First-principles data

According to transition-state theory on HSE06-D3(BJ)//r²SCAN+rVV10, the reaction O-[C3H9Si]* + Ru(EtCp)2 → O-Ru(EtCp)* + [C3H9Si]EtCp (Ru(EtCp)2 = bis(ethylcyclopentadienyl)ruthenium) at a full inhibitor layer of (dimethylamino)trimethylsilane (bound by SiMe3(NMe2) + H* → SiC3H9* + C2H7N; 3.3 per nm²), less one molecule per cell, on Si0.5Ge0.5(100) surface with each dimer's Si bearing OH and its Ge bearing H, on alternate sides of the dimer row (1.22 nm² supercell, gas pressure 10 Pa) (remark: not checked against measurements; from a constrained structure, not a true saddle; one random arrangement of the alloy; the final products' energy is unknown; with estimated vibrations) has a lg(r_net / s⁻¹) per site, competing pathways excluded, T = 150 °C of -56.8, a lg(r_net / s⁻¹) per site, competing pathways excluded, T = 250 °C of -46.3 and a lg(r_net / s⁻¹) per site, competing pathways excluded, T = 350 °C of -39.2.
According to RPBE//r²SCAN+rVV10, the reaction C5H13O3Si* + H2 → C5H14O3Si + H* at a full inhibitor layer of trimethoxy(propyl)silane (bound by Si(nPr)(OMe)3 + H* → SiC5H13O2* + CH4O; 1.8 per nm²) on TiN(111), with a full layer of O in the places of the next N, and H on one O in three (1.62 nm² cell) (remark: r2SCAN+rVV10 missed its lab check on layers' densities and losses) has an ETS − EIS, with the adsorbed state as initial state (IS) of 2.42 eV, a ΔETS (vs. separated reactants) of 2.54 eV, a ΔE, separated reactants → adsorbed products of 0.56 eV, an energy of the separated products relative to the separated reactants of 0.26 eV and a desorption energy E_des of the gas-phase product of -0.30 eV.
According to ωB97M-V//r²SCAN+rVV10, the reaction N-H* + Hf(NEtMe)4 → N-Hf(NEtMe)3* + HNEtMe (Hf(NEtMe)4 = tetrakis(ethylmethylamido)hafnium) on amorphous Si3N4 with F and NH surface densities of 4.3 and 4.3 nm⁻², respectively (surface cell area 1.16 nm²) (remark: r2SCAN+rVV10 missed its lab check on barriers; crowded by its periodic images; its edge-sharing tetrahedra may be unusually reactive; one patch of a glass that a learned potential made; the slab has a lower form) has an ETS − EIS, with the adsorbed state as initial state (IS) of 0.85 eV and a ΔETS (vs. separated reactants) of -0.66 eV.
At the transition-state theory on r²SCAN+rVV10 level, MoCl5 adsorbed on a full inhibitor layer of (dimethylamino)trimethylsilane (bound by SiMe3(NMe2) + H* → SiC3H9* + C2H7N; 2.3 per nm²) on hydroxylated rutile-type SnO2(110) with 4.7 μ1-OH and 4.7 μ2-OH per nm² (1.29 nm² supercell, gas pressure 10 Pa) (remark: not checked against measurements; sensitive to the slab's thickness; with estimated vibrations) shows a lg θeq for molecular adsorption at 400 °C, with no reactions considered of -10.6.
At the optB88-vdW//r²SCAN+rVV10 level, tetrakis(ethylmethylamido)hafnium adsorbed on bare TiC(100) surface (surface cell area 1.21 nm²) (remark: not checked against measurements; crowded by its periodic images) shows a molecular adsorption energy (negative if bound) of -2.39 eV.
According to transition-state theory on optB88-vdW//r²SCAN+rVV10 (no better than guessing on published processes), the initial uptake of bis(ethylcyclopentadienyl)ruthenium with no inhibitor on bare Cu(100) vs. methylated amorphous SiO2 standing in for SiOCH, σ(Si-CH3) = 2.8 nm⁻², σ(OH) = 1.4 nm⁻² (at 10 Pa precursor) (remark: r2SCAN+rVV10 missed its lab check on sticking probabilities; first steps on ideal surfaces, not a film's selectivity; one patch of a glass that a learned potential made; the slab may have a lower form; this approach missed its lab check on selectivity; uptake on Cu(100) may be too high; uptake on SiOCH may be too high) has a log10 of the uptake rate ratio of Cu(100) to SiOCH at 250 °C of 9.9 and a log10 of the uptake rate ratio of Cu(100) to SiOCH at 350 °C of 7.6.
According to r²SCAN+rVV10, the reaction C6H4N3* + H* → benzotriazole at a full inhibitor layer of benzotriazole (bound by benzotriazole + OH* → C6H4N3* + H2O; 4.2 per nm²) on amorphous HfO2 surface with an OH density of 6.7 nm⁻² (surface cell area 1.19 nm²) (remark: one patch of a glass that a learned potential made) has a Bader charge of the reacting Hf atom at the transition state of 2.67 e, a Bader charge of the reacting O atom at the transition state of -1.32 e and a Bader charge of the reacting H atom at the transition state of 0.59 e.
At the transition-state theory on rev-vdW-DF2//r²SCAN+rVV10 level, tetrakis(dimethylamido)hafnium adsorbed on a full inhibitor layer of (dimethylamino)trimethylsilane (bound by SiMe3(NMe2) → SiC5H14N* + H*; 2.7 per nm²) on CoSi2(111) terminating in a Si-Co-Si sandwich layer, without adsorbates (1.10 nm² supercell, gas pressure 10 Pa) (remark: not checked against measurements; with estimated vibrations) shows a lg θeq for molecular adsorption at 250 °C, with no reactions considered of -9.9.
According to transition-state theory on rev-vdW-DF2//r²SCAN+rVV10, the reaction Mo(PhEt)2 → C16H19Mo* + H* (by C-H scission; Mo(PhEt)2 = bis(ethylbenzene)molybdenum) at a full inhibitor layer of aniline (bound by aniline → C6H6N* + ½ H2; 2.7 per nm²) on bare W(110) (1.48 nm² cell, gas at 10 Pa) (remark: not checked against measurements; with estimated vibrations) has an Arrhenius activation energy Ea with the adsorbed state as initial state, T = 250 °C of 0.87 eV, a lg(k/s⁻¹) for the reaction starting from the adsorbed state, 250 °C of 3.3 and a log10(k_rev/s⁻¹) at 250 °C of 4.2.
According to ωB97M-V//r²SCAN+rVV10, the reaction O-H* + Hf(MeCp)2Me(OMe) → O-Hf(MeCp)2(OMe)* + CH4 (Hf(MeCp)2Me(OMe) = methoxo(methyl)bis(methylcyclopentadienyl)hafnium) on amorphous Si2N2O with 1.7 NH2, 3.4 OH and 3.4 NH per nm² (1.18 nm² cell) (remark: r2SCAN+rVV10 missed its lab check on barriers; its edge-sharing tetrahedra may be unusually reactive; one patch of a glass that a learned potential made; the slab has a lower form) has an ETS − EIS, with the adsorbed state as initial state (IS) of 1.02 eV and a ΔETS (vs. separated reactants) of -0.24 eV.
At the r²SCAN+rVV10 level, the reaction Ru(PhEt)(Et-chd) → C16H21Ru* + H* (by C-H scission, and then H2O leaves to the gas, taking the surface's OH with it; Ru(PhEt)(Et-chd) = (1-ethyl-1,4-cyclohexadiene)(ethylbenzene)ruthenium) on wurtzite-type CoO(0001) surface with a bridging OH coverage of 5.7 nm⁻² (model of the native oxide of Co) (surface cell area 1.40 nm²) (remark: not checked against measurements) shows a ΔE, separated reactants → adsorbed products of -0.38 eV, an energy of the separated products relative to the separated reactants of 0.79 eV and a desorption energy E_des of the gas-phase product of 1.17 eV.
At the transition-state theory on HSE06-D3(BJ)//r²SCAN+rVV10 level, methoxo(methyl)bis(methylcyclopentadienyl)hafnium adsorbed on α-cristobalite SiO2(101) slab terminated with NH2 at 4.9 groups/nm² (surface cell area 1.63 nm²) (remark: not checked against measurements; the slab has a lower form; the surface is metastable, as it has a lower form) shows a kB T² d ln k_des/dT for molecular desorption at 250 °C of 0.92 eV, a base-10 logarithm of the rate constant for desorption of the intact molecule in s⁻¹ at 150 °C of 7.5, a base-10 logarithm of the rate constant for desorption of the intact molecule in s⁻¹ at 250 °C of 9.7, a base-10 logarithm of the rate constant for desorption of the intact molecule in s⁻¹ at 350 °C of 11.1 and a base-10 logarithm of the rate constant for desorption of the intact molecule in s⁻¹ at 450 °C of 12.1.